First-principles data

NiAl (space group P213) was studied in r²SCAN, where its density equals 5.931 g/cm³, its mean distance to the nearest neighbour equals 2.389 Å, its lattice constant a equals 4.578 Å and its mean distance from the Ni site to its 13 nearest neighbours equals 2.621 Å. Measurements on NiAl (B2, Pm-3m) find a density of 5.98 g/cm³.
AlPtS2 (space group R-3m) was studied in GGA-PBEsol, where its bulk modulus equals 103 GPa.
Within PET-OMAD-S (machine-learned potential), AgCu (space group P4/nmm) is found to have a volume of 14.0 Å³ per atom.
La3NOSe2 (space group C2/m) was studied in GGA-PBEsol, where its volume equals 23.0 Å³ per atom.
Within HSE, VTaC2 (space group R-3m) is found to have a density of states within about 0.2 eV of the Fermi level of 0.288 states/eV per atom and a mean Fermi velocity of 6.458 10⁵ m/s.
Within GW (G0W0 from LDA), CsH2I (space group Pmmn) is found to have a calculated band gap of 6.55 eV.
Within HSE, In2O3 (space group R3m) is found to have a calculated band gap of 2.03 eV. In experiments on In2O3 (bixbyite), the band gap is 2.7 eV (approximate, at zone centre, ARPES).
Within r²SCAN, fluorite-type LuH2 (space group Fm-3m) is found to have an electron-phonon coupling constant λ of 0.326 and an electrons' mean free path at 300 K of 10.24 nm.
Within r²SCAN, YSr2Ba (space group P4/mmm) is found to have a formation energy of 0.16 eV per atom.
Within MACE-MPA-0 (machine-learned potential), Ga3BNSb3 (space group Cm) (remark: doubtful: it relaxed to a cell whose proportions differ from the given one's by over 8%) is found to have a volume of 22.8 Å³ per atom.
Within vdW-DF-cx, Sb4Se3 (space group Pnma) (external pressure of 1 GPa) is found to have a calculated smallest direct gap of 0.897 eV.
Within r²SCAN, Ta2NbMo3 (space group P4/mmm) is found to have a lattice constant a of 3.218 Å, a lattice constant c of 9.637 Å, a density of 12.35 g/cm³, a mean distance to the nearest neighbour of 2.784 Å and a mean distance from Mo to its 8 nearest neighbours of 2.786 Å.
Re2TiV9 (space group Cmmm) was studied in GGA-PBEsol, where its mean distance from Ti to its 8 nearest neighbours equals 2.618 Å.
Within GGA-PBEsol, HfSr2S4 (space group Pbam) is found to have a lowest optical phonon at the zone centre (negative if imaginary) of 20.90 cm⁻¹.
Within vdW-DF3-opt1, ordered Zn0.5Hg0.5S0.25Se0.25Te0.5 (space group Fmm2) is found to have a formation energy of -0.31 eV per atom.
SrSiF (space group R-3m) was studied in SOGGA11 (remark: doubtful: it relaxed to a cell whose proportions differ from the given one's by over 8%), where its calculated band gap equals 0.39 eV.
Within PET-OMat-S (machine-learned potential), ordered In0.5Al0.25Ga0.25S (space group P1) (at the lattice parameters of In2AlGaSe4) is found to have a lowest optical phonon at the zone centre (negative if imaginary) of 23.67 cm⁻¹.
Within rVV10, As2SSe2 (space group R-3m) (+1.5% equibiaxial strain in (0001)) is found to have an energy relative to the unstrained cell of 3.561 meV/atom and a mean in-plane stress, positive in tension of 1.630 GPa.
AlCuRu2 (space group Pmmm) (at the lattice parameters of Pt2CuAl) was studied in TM, where its density of states within about 0.2 eV of the Fermi level equals 1.421 states/eV per atom and its mean Fermi velocity equals 2.941 10⁵ m/s.
ordered Sr0.25Ca0.75Se2 (space group P2) was studied in SCAN (remark: doubtful), where its mean electron effective mass equals 0.18 electron masses.
Within GGA-PBEsol, V3Cu (space group Pm-3n) is found to have a density of states within about 0.2 eV of the Fermi level of 1.616 states/eV per atom, a spin polarisation near the Fermi level of 13.54 %, a shear modulus (Hill average) of 82.65 GPa, a Young's modulus (Hill average) of 217.8 GPa, an elastic constant C11 of 352.1 GPa and an elastic constant C12 of 122.2 GPa.
ordered AlAs0.8Sb0.2 (space group I-4) (+1.6% strain applied along the [001] axis) was studied in GGA-PBEsol (remark: without LO-TO splitting), where its highest zone-center phonon frequency equals 345 cm⁻¹.
Within GGA-PBEsol, V6N (space group P-31m) is found to have a formation energy of -0.32 eV per atom.
AlSbO4 (space group P2/c) (at the lattice parameters of AlVO4) was studied in GGA-PBEsol (remark: without LO-TO splitting), where its highest zone-center phonon frequency equals 901 cm⁻¹.